Simulation summary

formula	space group	method	result
Ca₃C₁₆Br₂	R-3m, no. 166	r2SCAN+rVV10	atomic volume 13.1 A^3/atom
SiOS	C2, no. 5	derived from HSE06, and from the study of self-trapping (r2SCAN+rVV10, with the carrier's self-interaction removed)	calculated band gap minus the self-trapped hole level depth 4.36 eV